Formula & System & Functional & Remark & Adsorption energy E$_{ads}$ before reaction (negative = exothermic) [eV] & net energy change from non-interacting reactants to product at the preferred site among those tested [eV] \\
\hline
amorphous SiO$_2$ surface with 4.1 fluorine atoms per square nanometer & etch step (*O)3SiF + CH3F(g) → (*O)2SiF2 + *OCH3 (CH3F breaking the Si-O back bond), Si site with initial bond lengths Si-F 1.56 Å and Si-O 1.61, 1.62, 1.64 Å, breaking the 1.61 Å bond, 1.45 nm² cell & rev-vdW-DF2//r²SCAN+rVV10 & not checked against measurements; one patch of a glass that a learned potential made; one site of one small amorphous model; the surface is metastable, as it has a lower form & -0.31 & -1.34 \\